Simulation summary

Compound & System & Method & Remark & Transition-state level, with the zero of energy at the separated reactants [eV] & Activation barrier relative to the adsorbed state [eV] & E_TS(inhibited) − E_TS(uninhibited), each at its best site [eV] \\
\hline
amorphous SiO2 with 4.1×10¹⁴ OH/cm² & reaction O-H* + HfCp2Me2 → O-Hf(C5H5)2Me* + CH4 (HfCp2Me2 = bis(cyclopentadienyl)dimethylhafnium) at a full inhibitor layer of butylphosphonic acid (bound by BuPO3H2 + OH* → PC4H10O3* + H2O; 3.4 per nm²), 1.45 nm² of surface per supercell & HSE06-D3(BJ)//r2SCAN+rVV10 & not checked against measurements; from a constrained structure, not a true saddle; one patch of a glass that a learned potential made; the slab has a lower form & 2.85 & 3.70 & 3.68 \\